DFT results

crystal, system, theory, remark, segregation energy from its most stable site in bulk Ir (negative if bound) (most stable site) [eV]
"carbon at a Σ5 coincidence-site-lattice symmetric tilt boundary in fcc Ir, (310) plane and [001] tilt axis", GB solute coverage = 1.07 atoms nm⁻², PBEsol, the same calculation in r2SCAN missed its lab check, -1.85